Simulation summary

monoclinic Cr$_{2}$NbTaB$_{4}$ [Cm]
functional: MACE-MPA-0 (machine-learned potential)
VRH shear modulus G: 172.1 GPa
E$_{Hill}$: 430.0 GPa
highest phonon frequency at q = 0 for the cell used in the calculation: 736.1 cm⁻¹
formation energy referenced to the Amm2 phases of NbCrB$_{2}$ and TaCrB$_{2}$: -0.911 meV/atom
Poisson's ratio ν$_{H}$ in the Hill approximation: 0.249
polycrystalline longitudinal sound velocity: 7.679 km/s

CuAgZnSnS4 [I-4]
functional: DFT (r2SCAN)
VRH shear modulus G: 23.86 GPa
E$_{Hill}$: 64.27 GPa
formation energy referenced to the I$\bar{4}$2m phases of Cu$_{2}$ZnSnS$_{4}$ and Ag$_{2}$ZnSnS$_{4}$: 5.882 meV/atom
Poisson's ratio ν$_{H}$ in the Hill approximation: 0.347
polycrystalline longitudinal sound velocity: 4.645 km/s
polycrystalline shear wave velocity: 2.250 km/s

MgCdZn4S2Se4 [P1]
functional: hybrid DFT (HSE06)
VRH shear modulus G: 25.37 GPa
E$_{Hill}$: 66.82 GPa
formation energy referenced to the Cm phases of MgZn$_{2}$SSe$_{2}$ and CdZn$_{2}$SSe$_{2}$: 0.164 meV/atom
Poisson's ratio ν$_{H}$ in the Hill approximation: 0.317
polycrystalline longitudinal sound velocity: 4.537 km/s
polycrystalline shear wave velocity: 2.348 km/s

monoclinic Li$_{3}$Cs$_{2}$I$_{5}$ [C2/m]
functional: DFT (PBEsol)
VRH shear modulus G: 6.07 GPa
E$_{Hill}$: 15.62 GPa
Poisson's ratio ν$_{H}$ in the Hill approximation: 0.286

Zr6SeS3 [Amm2]
functional: DFT (PBEsol)
VRH shear modulus G: 61.09 GPa
E$_{Hill}$: 153.6 GPa
highest phonon frequency at q = 0 for the cell used in the calculation: 310.5 cm⁻¹
formation energy referenced to the I4/mmm phases of Zr$_{3}$Se$_{2}$ and Zr$_{3}$S$_{2}$: 12.88 meV/atom
Poisson's ratio ν$_{H}$ in the Hill approximation: 0.257
polycrystalline longitudinal sound velocity: 5.472 km/s

tetragonal Ca$_{4}$Cs$_{4}$AsPSb$_{2}$ [I4mm]
functional: PET-OMat-S (machine-learned potential)
VRH shear modulus G: 9.65 GPa
E$_{Hill}$: 24.28 GPa
highest phonon frequency at q = 0 for the cell used in the calculation: 227.4 cm⁻¹
formation energy referenced to the P4mm phases of Cs$_{2}$Ca$_{2}$AsSb and Cs$_{2}$Ca$_{2}$PSb: -0.348 meV/atom
Poisson's ratio ν$_{H}$ in the Hill approximation: 0.258
polycrystalline longitudinal sound velocity: 2.883 km/s

CsVSe2 [C2/c]
functional: SevenNet-l3i5 (machine-learned potential)
VRH shear modulus G: 5.83 GPa
E$_{Hill}$: 14.79 GPa
Poisson's ratio ν$_{H}$ in the Hill approximation: 0.269
polycrystalline longitudinal sound velocity: 2.143 km/s
polycrystalline shear wave velocity: 1.204 km/s
Θ$_{D}$ (elastic): 121.6 K

orthorhombic InScLuF$_{7}$ [Immm]
functional: SevenNet-0 (machine-learned potential)
VRH shear modulus G: 31.24 GPa
E$_{Hill}$: 81.73 GPa
highest phonon frequency at q = 0 for the cell used in the calculation: 531.0 cm⁻¹
formation energy referenced to the Cmmm phases of Sc$_{2}$InF$_{7}$ and Lu$_{2}$InF$_{7}$: -0.559 meV/atom
Poisson's ratio ν$_{H}$ in the Hill approximation: 0.308
polycrystalline longitudinal sound velocity: 4.787 km/s